| Compound | Symmetry | Functional | Result |
|---|---|---|---|
| CuTc4Ti5 | P4/mmm | r²SCAN | unscreened free-electron (Drude) plasma energy 4.85 eV; lowest bare plasma energy over all polarisations 4.41 eV; position of the lowest plasmon resonance 11.42 eV; percentage of solar radiation absorbed by an opaque slab 41 %; visible light transmittance of a 10 nm film 15 %; width of the energy range where the principal components of Re ε differ in sign 0.00 eV |
| Ca5Ga6La | Cmmm | r²SCAN | unscreened free-electron (Drude) plasma energy 4.76 eV; lowest bare plasma energy over all polarisations 4.30 eV; position of the lowest plasmon resonance 11.28 eV; localised surface plasmon Q factor (−ε1/ε2) for 633 nm light 0.53; percentage of solar radiation absorbed by an opaque slab 35 %; visible light transmittance of a 10 nm film 29 % |
| C2Fe2La | Fddd | r²SCAN | unscreened free-electron (Drude) plasma energy 2.81 eV; lowest bare plasma energy over all polarisations 1.81 eV; position of the lowest plasmon resonance 11.67 eV; percentage of solar radiation absorbed by an opaque slab 47 %; visible light transmittance of a 10 nm film 26 %; width of the energy range where the principal components of Re ε differ in sign 0.00 eV |
| Al2Cu2GaSr | Cmcm | r²SCAN | unscreened free-electron (Drude) plasma energy 3.19 eV; lowest bare plasma energy over all polarisations 1.74 eV; position of the lowest plasmon resonance 13.29 eV; percentage of solar radiation absorbed by an opaque slab 42 %; visible light transmittance of a 10 nm film 16 %; width of the energy range where the principal components of Re ε differ in sign 0.10 eV |